DFT results

With r²SCAN, we obtain for inverse Heusler Ti$_{2}$FeGa (space group F$\bar{4}$3m) ([111] axis strained uniaxially by +1.2%) an atomic volume of 13.8 Å³/atom.